DFT results

Task: estimate the HSE06 hybrid DFT result for Ge30Te70 glass (remark: a learned potential made the glass).
Answer: theoretical bandgap without tail states 1.168 eV

Q: What does HSE06 hybrid DFT give for Se35.4S32.6As27Sb5 glass (remark: a learned potential made the glass)?
A: The theoretical bandgap without tail states is 2.389 eV.